Simulation summary

When EuRhTeO6 in P-31c is calculated with DFT (r2SCAN), the O NQCC (absolute value) is 6.75 MHz and the highest nuclear quadrupole resonance frequency of oxygen is 1.87 MHz.
We ran DFT (r2SCAN) on AgGaCr2O8·2H2O in P-1 and found that its energy separation ΔE to the next valence band is 0.68 eV.
When Zr2TiRh2In3 in Amm2 is calculated with DFT (r2SCAN), the unscreened intraband plasma energy is 3.19 eV, the unscreened plasma energy (minimum over polarisation directions) is 2.22 eV, the lowest plasmon excitation energy is 13.53 eV, the localized surface plasmon resonance quality factor −ε_1/ε_2 at 633 nm is 0.09, the solar absorptance α_s (opaque) is 41 % and the visible transmittance T_vis at a film thickness of 10 nm is 21 %.
When C24H36N2O4S2 in P-1 is calculated with hybrid DFT (HSE06), the theoretical band-gap energy is 4.76 eV.
When MnCl4 in P2/c is calculated with r2SCAN+U+rVV10, the volume is 22.9 A^3/atom.
We ran DFT (r2SCAN) on HfPt5Zn2 in I4/mmm and found that its Hf 5d projected DOS at the Fermi level (states/eV per Hf atom) is 0.30, its Pt 5d projected DOS at the Fermi level (states/eV per Pt atom) is 0.30 and its Zn 3d projected DOS at the Fermi level (states/eV per Zn atom) is 0.010.
We ran r2SCAN+rVV10 on TlMnPuS3 in P21/m and found that its volume is 26.4 A^3/atom.
We ran DFT (r2SCAN) on Sc2Ni2Ga3 in C2/m and found that its elastic stiffness C11 is 164 GPa, its elastic stiffness C12 is 81.9 GPa, its elastic stiffness C13 is 82.6 GPa, its elastic stiffness C22 is 200 GPa, its elastic stiffness C23 is 102 GPa and its elastic stiffness C33 is 182 GPa.